Computed values

| formula | symmetry | system | functional | remark | result |
|---|---|---|---|---|---|
| Se/h-BN (one atom on a free-standing monolayer with a single N vacancy) | - | the relaxed defect's two sides differ, and one is called the upper, where it lands from below | r²SCAN+rVV10 | - | height above the sheet's mid-plane -1.59 Å; net atomic charge of Se from Bader analysis -0.93 e; magnetic moment in the PAW sphere of Se 0.07 μB; nearest-neighbor distance from guest Se to sheet B 2.06 angstrom; maximum displacement of the membrane atoms 0.66 angstrom; net spin magnetisation 1 μB |
| gas-phase abstraction MoH2Cp2 + O → MoHCp2 + OH | - | - | ωB97X-D3(BJ) | - | 298 K reaction entropy at 1 bar 33.1 J/(mol K); ZPE correction to ΔH_rxn -3.4 kJ mol⁻¹ |
| surface-hydroxylated m-HfO₂(1̄11) (2.3 OH_t and 2.3 OH_br per nm²) | - | surface O atom (bonded to 3 Hf, and to Cl of the adsorbate; 1.1 Å below the adsorbate-free surface's top heavy atom) beside intact adsorbed ClF3, adsorption density 0.76 nm⁻² | r²SCAN ΔSCF on r²SCAN+rVV10 geometries | its lab check passed, but had no case like this; partly dissociated, with a bond stretched by over 18%; at best metastable, as a reacted form is lower | oxygen 1s ionisation energy referred to the adsorbate-free surface's vacuum level after calibration against a single measured line 536.17 eV; EB(O 1s) − EB(substrate O 1s) 0.97 eV; initial-state term of ΔEB(O 1s) relative to the substrate line 1.13 eV; core-hole screening contribution to the O 1s BE shift relative to the substrate signal -0.16 eV |
| rutile SnO2 | P42/mnm | Ga on Sn's site next to a vacancy of O, charge +1, atom: Sn with 5 O at 1.97 to 2.04 Å, 2.3 Å from the defect | r²SCAN | - | net Bader charge on Sn in the ground state 2.49 e; change in Sn Bader charge relative to the perfect crystal -0.09 e |
| hydrogen-terminated GaN(0001) surface | - | reaction SiH2(g) + H* → SiH3* (insertion in a surface bond) at a surface Ga atom, 0.75 ML H coverage, 1.05 nm² surface cell | r²SCAN+rVV10 | a structure isn't fully relaxed | difference in zero-point energy between the transition state and the separated reactants 0.10 eV; ZPE correction to the adsorption energy of the unreacted adsorbed state 0.11 eV; ΔE_ZPE of the product state, referenced to the separated reactants 0.16 eV |
| the gas-phase ion-pair formation e⁻ + (CH2SiCl2)2 → C2H3Cl4Si2⁺ (SMILES Cl[Si]1(Cl)[CH][Si](Cl)(Cl)C1) (rearranged) + H⁻ + e⁻ | - | parent molecule: 1,1,3,3-tetrachloro-1,3-disilacyclobutane | ωB97M-V//ωB97X-D3(BJ) | not checked against measurements | thermochemical threshold Eth(0 K) 11.86 eV |
| low-density amorphous InGaZnO₄ (5.53 g/cm³) | - | Zn atom (bonded to 4 O at 1.88 to 2.15 Å), defect-free, melt-quenched sample 4 | HSE06 on r²SCAN geometries | such values missed their lab check; a learned potential made the glass | ⁶⁷Zn NMR quadrupolar coupling parameter C_Q 34.2 MHz |
| gaseous SiH3(NCO)⁺ | - | doublet, cation of: (isocyanato)silane | ωB97X-D3(BJ) | - | highest Hirshfeld atomic spin density on any H atom 0.09; Hirshfeld spin population on the isocyanato ligand 0.83 |
| clean NiAl(110) | - | O atom (bonded to C, and to Al of the surface; one of 2 alike) of intact adsorbed Cr(CO)6, adsorption density 1.08 nm⁻² | PBEsol ΔSCF on r²SCAN+rVV10 geometries | its lab check passed, but had no case like this; at best metastable, as a reacted form is lower | Fermi-referenced O 1s XPS binding energy calibrated to a single measured peak 531.77 eV |
| dissociative electron ionisation of an isolated AuCl(PH₃) molecule giving neutral Au(PH₃), Cl⁺ and 2 outgoing electrons | - | - | r²SCAN-D4//ωB97X-D3(BJ) | not checked against measurements | thermochemical threshold Eth(0 K) 17.50 eV |
| one cobalt atom adsorbed on a 1T-phase SnS₂ monolayer | - | - | transition-state theory on HSE06//r²SCAN+rVV10 with r²SCAN+rVV10's prefactor | the same calculation in r2SCAN+rVV10 missed its lab check on barriers; may depend on the cell and k-mesh | site-to-site jump frequency per path along the easiest direction at 25 °C 0.15 s⁻¹; site-to-site jump frequency per path along the easiest direction at 100 °C 92 s⁻¹; site-to-site jump frequency per path along the easiest direction at 250 °C 140000 s⁻¹; site-to-site jump frequency per path along the easiest direction at 400 °C 8.4e+06 s⁻¹ |
| decomposition of adsorbed SiCl₃N(C(CH₃)(NCH(CH₃)₂))(CH(CH₃)₂) to adsorbed N,N'-diisopropylacetamidinate and adsorbed SiCl₃ on the silicon-terminated (111) surface of NiSi₂ | - | iPr-amd: N,N'-diisopropylacetamidinate | harmonic transition-state theory on r²SCAN+rVV10//rev-vdW-DF2 | the same calculation in rev-vdW-DF2 missed its lab check on barriers; the saddle is mainly another motion than the bond's breaking | log10 of the reverse rate constant in s⁻¹ at 300 °C, per site at unit coverages -8.1; log10 of the reactive sticking coefficient at 300 °C -10.7 |
| r-TiO₂ (rutile phase) | - | (101) film at +3% biaxial strain, space group P1, the ideal rutile cell's axes | LDA | the same calculation in PBEsol on the r2SCAN+rVV10 structure missed its lab check | optical dielectric constant ε_opt (E ∥ a) 6.85; ε∞ (E ∥ b) 6.94; high-frequency dielectric constant along c 8.74 |
| Al₇GaN₈ | Cm | Al-site Co (CoAl), alloy with ordered site occupancy, 2a crystallographic site with 4 adjacent nitrogen atoms, 1.90 Å away on average | HSE | this method missed its lab check | highest stable defect charge state 1 e; lowest stable charge state -1 e |
| fragmentation of surface-bound AlCp(N(CH₃)₂)2 into Al(N(CH₃)₂)2 and cyclopentadienyl adsorbates on the aluminum/iridium-terminated (110) facet of IrAl | - | - | harmonic transition-state theory on rev-vdW-DF2 | this method missed its lab check on barriers; the barrier may be too low, as DFT didn't follow the whole path | 200 °C forward rate constant, log10(k/s⁻¹) 8.0; 300 °C forward rate constant, log10(k/s⁻¹) 9.0; 400 °C forward rate constant, log10(k/s⁻¹) 9.7; log10 of the reverse rate constant in s⁻¹ at 300 °C, per site at unit coverages 5.0; log10 of the reactive sticking coefficient at 300 °C 0.0 |
| dissociation of adsorbed Al(CH₃CH(CH₂)CH₃)I2 into adsorbed Al(CH₃CH(CH₂)CH₃)I and I on Al/Sc-terminated Al₃Sc(111) | - | - | r²SCAN+rVV10//rev-vdW-DF2 | the same calculation in rev-vdW-DF2 missed its lab check | intrinsic activation energy of the surface step, from the adsorbed reactant 0.10 eV; transition-state level on the energy profile, with the gas-phase reactant as zero -2.38 eV |
| amorphous SiO2 with 4.1 OH per nm² | - | reaction O-H* + SiHCl3 → O-SiHCl2* + HCl (first ligand exchange), 1.45 nm² cell | transition-state theory on ωB97M-V//r²SCAN+rVV10 with a CCSD(T) cluster correction | r2SCAN+rVV10 missed its lab check on barriers; one patch of a glass that a learned potential made | log10 k_ads→TS (k in s⁻¹) at 300 °C 2.0; log10 k_ads→TS (k in s⁻¹) at 400 °C 3.4 |
| V_O near the SiO₂/Si(001) interface | - | 0.0 Å into the Si from interface 1, total charge 0, reaction: Si-Si + HF → Si-F + H-Si | r²SCAN+rVV10 | one path at one site in one model; an end point may not be fully relaxed; more than one step, with one saddle converged; the path dips below its start; the reactants have a lower arrangement; not checked against measurements | forward barrier height 1.41 eV |
| hydroxyl-covered wurtzite-type ZnO(0001) bearing 5.6 bridge-bonded OH groups per square nanometer | - | C atom (in C2H5O3Zn; bonded to 2 H, C and Zn) of the adsorbed product of the step O-ZnEt* + O3 → O-Zn(CH2CH2-OOOH)* (earlier: ZnEt2 binds at O-H and loses Et as C2H6), adsorption density 0.92 nm⁻² | r²SCAN+rVV10 | the slab has an unscreened polarization field; the product may have lower forms | C–H bond length 1.09 angstrom; carbon–carbon bond length 1.51 angstrom; C–Zn bond length 1.96 angstrom; Δz above the uppermost heavy atom of the adsorbate-free surface 3.0 angstrom |
| the reaction Ir(PF3)* → Ir* + PF3* on Si-terminated IrSi(011) (axes b < a < c) | - | - | rev-vdW-DF2 | this method puts whole depositions too far uphill | ΔrE for separately adsorbed species 0.90 eV |
| H₂O(ads) on Ru(0001) | - | - | detailed balance with unit sticking on r²SCAN+rVV10//rev-vdW-DF2 | the same calculation in rev-vdW-DF2 missed its lab check on binding energies | lg(k_des/s⁻¹) at T = 200 °C 7.6; lg(k_des/s⁻¹) at T = 300 °C 8.8; lg(k_des/s⁻¹) at T = 400 °C 9.6 |
| surface reaction C₂H₄(ads) + O(ads) → CH₂CH(ads) + OH(ads) on Rh(211) | - | - | harmonic transition-state theory on RPBE//rev-vdW-DF2 | - | log10 of the site-normalized forward rate constant in s⁻¹ at unit coverages, 200 °C -2.9; log10 of the site-normalized forward rate constant in s⁻¹ at unit coverages, 300 °C -0.2; log10 of the site-normalized forward rate constant in s⁻¹ at unit coverages, 400 °C 1.6; log10 of the reverse rate constant in s⁻¹ at 300 °C, per site at unit coverages -1.1 |
| dissociative electron ionisation of an isolated AlH₂(NCO) molecule giving neutral AlH(NCO), H⁺ and 2 outgoing electrons | - | - | r²SCAN-D4//ωB97X-D3(BJ) | not checked against measurements | thermochemical threshold Eth(0 K) 17.01 eV |
| polar orthorhombic ZrO₂ whose cation sites are 6.25% Y and 6.25% Ga, with 3.12% of the O sites vacant to compensate | - | stress-free, single Zr₂₈Y₂Ga₂O₆₂ special quasirandom structure, collective polarization reversal through the Pbcm intermediate with oxygen crossing the cation planes | r²SCAN | not checked against measurements | ferroelectric switching barrier 148.9 meV per formula unit; energy of the switched state relative to the initial state, with the dopant sites unchanged 36.5 meV per formula unit; Ps = ΔP/2 along the c axis 78.9 μC/cm² |
| Ta(NtBu)(NEt2)3 adsorbed on bare monoclinic ZrO2(-111) | - | coverage 0.56 per nm², reacted: split into TaC12H29N3 (on O and Zr) and C4H10N (on Zr), 1 Ta-N bond opened | rev-vdW-DF2//r²SCAN+rVV10 | not checked against measurements; other products may be lower | reactive adsorption energy relative to the gas-phase molecule (negative = exothermic) -2.38 eV |
| nitrogen-doped diamond (Fd-3m, 0.781% of C sites substituted, 1.4×10²¹ cm⁻³) | - | periodic impurity array (q = 0), undoped r2SCAN latt. params., site sym. 3m, w/o SOC | HSE06 on r²SCAN geometries | not checked against measurements | calculated center of gravity of the majority-spin in-gap impurity band relative to the valence-band maximum 2.39 eV; calculated energy of the in-gap impurity band bottom in the majority-spin channel with respect to the valence band edge 2.14 eV; calculated top of the majority-spin in-gap impurity band relative to the VBM 2.55 eV; in-gap impurity band filling (majority spin) 100 %; projection of the spin-up (majority) in-gap impurity band onto the N atom 26 %; weight of the majority-spin in-gap impurity band on the neighbors of N 48 % |
| cubic CdS | F4̄3m | Cd-site Sn (SnCd) | DD-RSH-CAM | a charge may not be stable | emission bandwidth at 300 K for hole capture by a center of charge +1 0.48 eV |
| amorphous In-Ga-O with In:Ga = 3:1 | - | O atom (bonded to 4 In; 3.84 Å from the defect) at interstitial H (charge -1; as a hydroxyl; nearest metals In at 2.4 Å, In at 2.5 Å, In at 2.6 Å, Ga at 2.9 Å and In at 2.9 Å) | HSE06 on r²SCAN geometries | such values missed their lab check; a learned potential made the glass; it may ionize in a larger cell; metals trap two of the electrons, and in HSE06 such forms are almost never as stable as charge +1 | nuclear quadrupole coupling constant C_Q of ¹⁷O 1.93 MHz |
| a C dangling bond (backed by three Si, a C adatom over a second-layer C) with added H near the interface of SiO2 on the polar faces of 4H-SiC (model 2) | - | 0.4 Å into the amorphous SiO2 from interface 1, the Si face, (0001), of 4H-SiC against SiO2 | HSE | one site in one model; a lower structure may be missing; the defect moves or rebonds away from this site; this method missed its lab check | binding energy (positive if bound) relative to interstitial H 7.2 Å into the 4H-SiC (Fermi level at the VBM of 4H-SiC) 1.87 eV |
| reaction Mo((CH3)3CN)2(N(CH3)2)2(g) + 12 H2O(g) → Mo(s) + 12 CO(g) + 27 H2(g) + 2 N2(g) | - | - | RPBE//rev-vdW-DF2 | this method missed its lab check, putting depositions too far uphill | ZPE-uncorrected reaction energy (electronic energies only) 22.85 eV; ΔG at 200 °C with each gas at 1 bar -0.36 eV; ΔG at 300 °C with each gas at 1 bar -3.98 eV; ΔG at 400 °C with each gas at 1 bar -7.64 eV |
| zinc blende CSi | - | O–vacancy complex (OC–VC), 3C structure, spin-1/2 center with net charge +1 and roughly Cs symmetry | PBEsol on HSE06 geometries | - | total spin population on the C atoms 0.37 electrons; total spin population on the O atoms 0.00 electrons; total spin population on the Si atoms 0.63 electrons |
| reaction Ti(N(CH3)2)3(Cp)* → Ti(N(CH3)2)2(Cp)* + N(CH3)2* on N/Ti-terminated TiN(100) | - | - | RPBE//rev-vdW-DF2 | the reactant is unbound in this method, so this means little | intrinsic activation energy of the surface step, from the adsorbed reactant 2.21 eV |